DFT results

- Co3Ni2Si10 (R-3m), -1% uniaxial deformation along [1-100]: r2SCAN density of states within about 0.4 eV of the Fermi level 0.209 states/eV per atom, energy relative to the unstrained cell 0.849 meV/atom, uniaxial stress, positive in tension -2.267 GPa
- PbSi5C3Ge3 (P3m1): PBEsol density of states within about 0.4 eV of the Fermi level 0.140 states/eV per atom
- Li2Fe3TeO8 (P63mc), +4.5% biaxial (0001) strain at constant perpendicular cell length: PBEsol density of states within about 0.4 eV of the Fermi level 0.470 states/eV per atom, spin polarisation near the Fermi level -47.29 %, largest spin moment on one atom 3.815 μB
- alpha-SnO (P4/nmm): r2SCAN+rVV10 density of states within about 0.4 eV of the Fermi level 0.037 states/eV per atom, shear modulus (Hill average) 30.55 GPa, Young's modulus (Hill average) 75.04 GPa, elastic constant C11 108.7 GPa, elastic constant C12 94.11 GPa, elastic constant C13 14.87 GPa
- NiPt7Si8 (Pm): PBE density of states within about 0.4 eV of the Fermi level 0.267 states/eV per atom
- VSi5C6 (P-4m2), pressurized to 10 GPa: GFN1-xTB (tight binding) density of states within about 0.4 eV of the Fermi level 0.368 states/eV per atom
- Hf4Zr3N7 (R-3m): r2SCAN density of states within about 0.4 eV of the Fermi level 0.299 states/eV per atom
- RuV2NbO8 (Cm), +1.5% uniaxial strain along [001]: PBEsol density of states within about 0.4 eV of the Fermi level 0.355 states/eV per atom, spin polarisation near the Fermi level 39.98 %, largest spin moment on one atom 0.728 μB, energy relative to the unstrained cell 1.266 meV/atom, uniaxial stress, positive in tension 2.495 GPa